First-principles data

RbMgSnTe3 (P21/m, #11)
functional: r²SCAN+rVV10
density of states at the Fermi level: 0.34 per eV per atom

NaTiO2 (C2/m, #12)
functional: r²SCAN+U
hole eff. mass (b direction): 4.0 m0
effective hole mass along a direction tilted 25° from the normal to the b–c plane: 14 m0
valence-band hole effective mass at an angle of 25° to c: 21 m0